Calculations on Na2SrSn4 (C2/c) with DFT-r2SCAN yield a mean interband ε2 from 800 to 2500 nm of 14.